DFT results

Crystal; Symmetry; System; Theory; Remark; Formation energy E_f [eV]
cubic KSF; Fm-3m; neutral interstitial H (H_i), 36-atom host supercell, chemical potentials taken from the elemental phases; LDA; -; 2.69
B3 titanium(IV) carbide; -; neutral vacant Ti site (Va_Ti), 32-site supercell, μ_Ti at the Ti-rich limit; r2SCAN; doubtful: it includes the strain energy of another functional's geometry; 8.67
InGa2AlO6; R3; neutral vacant Ga site (Va_Ga) (site 1 of 2), 40-atom host supercell, chemical potentials taken from the elemental phases; PBE; -; 8.79
CoNiGeSi; Pmn21; neutral Si-on-Ge antisite, 32-atom cell, from the pure elements; r2SCAN; doubtful: it includes the strain energy of another functional's geometry; -0.57
Mg5Hg3; P63/mcm; neutral vacant Mg site (Va_Mg) (5-fold site), 32-site supercell, μ_Mg at the Mg-rich limit; r2SCAN; -; 1.17
GeSi7; R3m; neutral vacant Ge site (Va_Ge), 32-site supercell, μ_Ge at the Ge-rich limit; MACE-MPA-0 (machine-learned potential); -; 2.57
Mg3ZnO4; R-3m; neutral vacant Mg site (Va_Mg) (site 2 of 2), 32-atom host supercell, chemical potentials taken from the elemental phases; WC; doubtful: it includes the strain energy of another functional's geometry; 8.58
Ag5O6I; R-3c; neutral interstitial H (H_i), 24-atom host supercell, chemical potentials taken from the elemental phases; PBEsol; doubtful; -0.30
NbWS3Se; P3m1; neutral S antisite on the W site (S_W), 24-atom host supercell, chemical potentials taken from the elemental phases; LDA; doubtful: it includes the strain energy of another functional's geometry; 4.96
SnSi2CGe2; Imm2; neutral vacant Si site (Va_Si) (next to 4 Ge), 30-atom host supercell, chemical potentials taken from the elemental phases; MACE-MPA-0 (machine-learned potential); doubtful: it relaxed to a cell whose proportions differ from the given one's by over 8%; 0.24
Ge2SiC; P-4m2; neutral Ge antisite on the Si site (Ge_Si), 32-atom host supercell, chemical potentials taken from the elemental phases; PBEsol; -; 0.12
maldonite (Au2Bi); -; neutral vacant Bi site (Va_Bi), 24-site supercell, μ_Bi at the Bi-rich limit; PET-OMat-S (machine-learned potential); -; 0.77
WMoS2Te2; Pmn21; neutral vacant S site (Va_S) (site 2 of 2), 24-atom host supercell, chemical potentials taken from the elemental phases; PET-OMat-S+D3(BJ) (machine-learned potential); -; 2.97
K2TaNbO6; P4/mmm; neutral interstitial H (H_i), 30-atom host supercell, chemical potentials taken from the elemental phases; WC; doubtful: it includes the strain energy of another functional's geometry; 0.35
GaAl3N4; P-43m; neutral Ga antisite on the Al site (Ga_Al), 32-atom host supercell, chemical potentials taken from the elemental phases; PBEsol+D3(BJ); doubtful: it includes the strain energy of another functional's geometry; 1.83
Al5P4As; I-4; neutral native Al interstitial (Al_i), 40-atom host supercell, chemical potentials taken from the elemental phases; PBEsol; -; 3.48